First-principles data

crystal  symmetry  theory  rms displacement at 298 K (W, c) [Å]  rms displacement at 298 K (W, perpendicular to c) [Å]  rms displacement at 298 K (Mo, c) [Å]  rms displacement at 298 K (Mo, perpendicular to c) [Å]  rms displacement at 298 K (Se, c) [Å]  rms displacement at 298 K (Se, perpendicular to c) [Å]
MoWSe4  P-6m2  r²SCAN+rVV10  0.077  0.061  0.079  0.063  0.082  0.073